Compound; Space group; Case; Theory; Result
NaSi3As3; Cmc21, No. 36; -; DD-r²SCANH with spin-orbit coupling; computed Eg 1.67 eV
GaAl4Sb5; R3m; -; r²SCAN+rVV10; net magnetization 0.00 μB/atom
ScZr4Os5(1 0 0) surface; P4/m, No. 83; -; r2SCAN; work function Φ 3.64 eV
Y5ZnSe4; I4/m, No. 87; -; r2SCAN; net magnetization 0.00 μB/atom
KBi3; Pm-3m, No. 221; -; r²SCAN+rVV10; "G-modulus 14 GPa; E 37 GPa"
YNb3O6; P6322, No. 182; -; r2SCAN; "high-frequency dielectric constant 8.31; wavenumber of the lowest optical phonon at the Γ point 76 cm^-1; maximum phonon frequency ω_max at Γ (with NAC) 716 cm^-1"
RaSiO3; C2/c, No. 15; -; Boltzmann equation in r²SCAN; "ratio of coherence conductivity κc to total lattice thermal conductivity κL at 300 K (BTE with the r2SCAN functional) 7.38 %; κL anisotropy (max/min) at 300 K from the r²SCAN phonon BTE 1.36; minimum over directions of the lattice thermal conductivity κl at 300 K from r2SCAN Boltzmann transport 2.11 W m-1 K-1; average phonon broadening relative to mode frequency at 300 K from the BTE with the r2SCAN functional 2.15 %; average κL (r2SCAN, 300 K) 2.39 W m-1 K-1"
ZrNb3N3; Pm-3m, No. 221; -; PBEsol; E_form -1.33 eV per atom
LiPdCrO4; Imma, No. 74; -; r²SCAN+DMFT at 600 K with no U on the anions; "∫σ_DMFT(ω)dω/∫σ_band(ω)dω for ħω below 0.5 eV 80 %; visible light transmittance of a 10 nm metal film (DMFT) 61 %; DMFT solar absorptance of a flat metal surface 75 %; DMFT absorption coefficient at 633 nm 19.2 per μm; R(633 nm) from DMFT 26 %; PM-state gap in the DMFT optical-response calculation 0.0 eV"
Sn2Se3; Pnma, No. 62; temperature: 600, bands: hse06, carriers: electrons, doping: 19; strained cells' stresses (r²SCAN+rVV10); input longitudinal modulus for the AMSET calculation 48 GPa
ordered Mg0.4Zn0.6TiO3; R-3, No. 148; -; r²SCAN+U; computed Eg 3.52 eV
Mg6Ti2TaO5N4; P-3m1, No. 164; -; r2SCAN; "G-modulus 146 GPa; E 353 GPa"
Ba3Si4C2; I4/mcm, No. 140; -; HSE06; computed Eg 0.81 eV
Sn2OF2; C2/m; -; HSEsol; computed Eg 3.19 eV
BiInS2; R-3m, No. 166; -; optB86b-vdW; E_form -0.39 eV per atom
ZnNi3O4; Pm-3m, No. 221; -; r²SCAN+U; volume per atom 9.3 A^3/atom